| Crystal | Space group | Theory | Result |
|---|---|---|---|
| ScZrCu2Sn2 | P3m1, No. 156 | r²SCAN | Cu–Sn nearest-neighbor distance 2.61 Å; Zr–Cu nearest-neighbor distance 2.79 Å; Sc–Cu nearest-neighbor distance 2.81 Å |
| YScAgAu | P4mm, No. 99 | r²SCAN | Sc–Au nearest-neighbor distance 2.91 Å; Sc–Ag nearest-neighbor distance 2.95 Å; Y–Au nearest-neighbor distance 3.12 Å |
| La2CoAgIn | P4/mmm, No. 123 | r²SCAN | Co–In nearest-neighbor distance 2.46 Å; La–Co nearest-neighbor distance 2.61 Å; La–Ag nearest-neighbor distance 3.59 Å |
| Ba2Sr3Ca6 | Immm | r²SCAN | smallest calcium–calcium separation d_min 3.88 Å; Sr–Ca nearest-neighbor distance 4.02 Å; smallest barium–barium separation d_min 4.18 Å |
| LaHfP2 | R-3m, No. 166 | r²SCAN | Hf–P nearest-neighbor distance 2.67 Å; La–P nearest-neighbor distance 2.95 Å |
| MgNi2Ir | Cmmm, No. 65 | r²SCAN | Mg–Ni nearest-neighbor distance 2.59 Å; Ni–Ir nearest-neighbor distance 2.59 Å |
| K2La(NO3)5·2H2O | Fdd2 | r²SCAN | H–O nearest-neighbor distance 0.97 Å; N–O nearest-neighbor distance 1.22 Å; La–O nearest-neighbor distance 2.62 Å; K–O nearest-neighbor distance 2.73 Å |
| Ca3PtAu2 | Cmmm, No. 65 | r²SCAN | Ca–Pt nearest-neighbor distance 3.03 Å; Ca–Au nearest-neighbor distance 3.06 Å |
| PdZn3 | Pmmn, No. 59 | r²SCAN | smallest zinc–zinc separation d_min 2.62 Å; Pd–Zn nearest-neighbor distance 2.64 Å |
| RbAgCrBr6 | P312, No. 149 | r²SCAN+U+rVV10 | Cr–Br nearest-neighbor distance 2.51 Å; Ag–Br nearest-neighbor distance 2.73 Å; Rb–Br nearest-neighbor distance 3.36 Å |
| LaNi2Pt | R-3m, No. 166 | r²SCAN | smallest nickel–nickel separation d_min 2.56 Å; Ni–Pt nearest-neighbor distance 2.57 Å; La–Ni nearest-neighbor distance 2.95 Å; La–Pt nearest-neighbor distance 2.99 Å |
| GdScS2I2 | Pmm2 | r²SCAN+rVV10 | Sc–S nearest-neighbor distance 2.59 Å; Gd–S nearest-neighbor distance 2.67 Å; Sc–I nearest-neighbor distance 2.90 Å; Gd–I nearest-neighbor distance 3.04 Å |
| FeP3 | Im-3, No. 204 | r²SCAN | Fe–P nearest-neighbor distance 2.25 Å; smallest phosphorus–phosphorus separation d_min 2.25 Å |
| WIr2 | Cmcm | r²SCAN | smallest iridium–iridium separation d_min 2.70 Å; W–Ir nearest-neighbor distance 2.72 Å |
| Y2Pt4Al3Ge | P-4m2, No. 115 | r²SCAN | Pt–Al nearest-neighbor distance 2.43 Å; Pt–Ge nearest-neighbor distance 2.53 Å; Y–Pt nearest-neighbor distance 3.14 Å |
| Sc4Co2PdZn | R-3m, No. 166 | r²SCAN | Sc–Co nearest-neighbor distance 2.80 Å; Sc–Pd nearest-neighbor distance 2.80 Å; Sc–Zn nearest-neighbor distance 2.81 Å |